Simulation summary

| compound | space group | theory | bulk modulus [GPa] | lab value |
|---|---|---|---|---|
| Mg3CoO4 | I-43m | r2SCAN+U | 173 | - |
| SrCu3O4 | Cmmm | r2SCAN+U | 99 | - |
| FeCoBe₄ | F-43m, #216 | DFT (r2SCAN) | 158 | - |
| MgAl₂O₄ | Imma, #74 | DFT (r2SCAN) | 203 | MgAl2O4 (spinel, Fd-3m): bulk modulus 203.1 GPa (isotropic polycrystalline average) |
| BaCoN | Pnma, #62 | DFT (r2SCAN) | 54 | - |
| NaCeGe₂N₄ | I-4, #82 | DFT (r2SCAN) | 125 | - |
| Ca₄Ga₇AlO₁₆ | Pm, #6 | DFT (r2SCAN) | 154 | - |
| Mn₂Co₂Al | I4/mmm, #139 | DFT (r2SCAN) | 135 | - |
| orthorhombic ZrMo₂O₈ | - | DFT (r2SCAN) | 58 | ZrMo2O8 (ε): bulk modulus 74 GPa |
| FrMgSb | P6₃/mmc, #194 | DFT (r2SCAN) | 21 | - |
| Pm₂Ti₂O₇ | Fd-3m, #227 | DFT (r2SCAN) | 200 | - |
| NaW₃Se₃ | P6₃/m, #176 | r2SCAN+rVV10 | 48 | - |
| Y₆Zr₃O₁₃Cl₂F₂ | R-3m, #166 | r2SCAN+rVV10 | 85 | - |
| VMo₇Ge₄Si₁₂ | P4/mmm, #123 | DFT (r2SCAN) | 201 | - |
| Pt₄Cu | I4/m, #87 | DFT (r2SCAN) | 250 | - |
| BaMg₄Si₂ | P4₂/mnm, #136 | DFT (r2SCAN) | 48 | - |